Calculated properties

Task: estimate the PBEsol result for Sb on the Sn site (Sb_Sn) in SnMo3Nb3Ge in R3, no. 146 (1/4 substitution).
Answer: electronic density of states near the Fermi level (within about 0.4 eV) 0.454 states/eV per atom

Q: What does rVV10 give for Sb on the Mo site (Sb_Mo) (site 2 of 2) in TaMo2TiSe8 in Pmm2, no. 25 (1/8 substitution)?
A: The electronic density of states near the Fermi level (within about 0.4 eV) is 0.544 states/eV per atom.